ordered In₀.₇₅Al₀.₂₅As (space group #156) ((0001) biaxial strain, ε = -0.75%) was studied in PET-OMAD-S (machine-learned potential), where its volume equals 26.6 Å³ per atom.
Within BEEF-vdW, Sc₂SbBi (space group #194) is found to have a volume of 27.1 Å³ per atom.
Within SevenNet-l3i5+D3(BJ) (machine-learned potential), Cs₃TeO₄F (space group #215) ((111) biaxial strain, ε = +1.5%) is found to have a volume of 27.0 Å³ per atom.
KRb3In4Pb2Sn2 (space group I4mm) was studied in r²SCAN, where its density equals 5.394 g/cm³, its mean distance to the nearest neighbour equals 3.269 Å, its lattice constant a equals 6.984 Å, its lattice constant c equals 17.76 Å, its mean distance from Rb to its 9 nearest neighbours equals 3.832 Å and its mean distance from K to its 9 nearest neighbours equals 3.757 Å.
Within PBEsol, Zn₄Mg₃Te₇ (space group #160) is found to have an energy of formation of -0.56 eV per atom.
Ba₄SbICl₄ (space group #8) (ε_[010] = +1%, uniaxial) was studied in TPSSh, where its theoretical band gap equals 2.33 eV.
Within PBEsol, In₃Zr₆C₂As (space group #8) is found to have a longitudinal speed of sound in a polycrystal of 5.311 km/s, a transverse speed of sound in a polycrystal of 3.068 km/s and an elastic Debye temperature of 378.2 K.
Within PBEsol, Ga5AlP6 (space group C222) (remark: without LO-TO splitting) is found to have a top optical phonon of 441 cm⁻¹.